First-principles data

At the PET-MAD-S 1.6 (machine-learned potential) level, ZnMgO2 (R3m, #160) (+0.8% biaxial strain in the (0001) plane) shows a strain energy of 1.127 meV per atom and a direction-averaged in-plane stress σ_ip (positive for tension) of 1.985 GPa.

According to PET-MAD-S 1.6+D3(BJ) (machine-learned potential), MoW3S8 (Imm2, #44) (-3% biaxial strain in the (010) plane) has a strain energy of 32.70 meV per atom and a direction-averaged in-plane stress σ_ip (positive for tension) of -9.798 GPa.

At the GGA-PBE level, Pt2GeSi (Pmn21, #31) (+3% biaxial strain in the (001) plane) shows a longest center-to-vertex distance in the Si coordination polyhedron of 2.730 Å and a (001) out-of-plane strain of -2.958 %.

According to MACE-MPA-0+D3(BJ) (machine-learned potential), brucite MgH2O2 (+2.25% shear strain between [0001] and [1-100]) has a strain energy of 0.404 meV per atom and a shear component of the stress tensor of 0.694 GPa.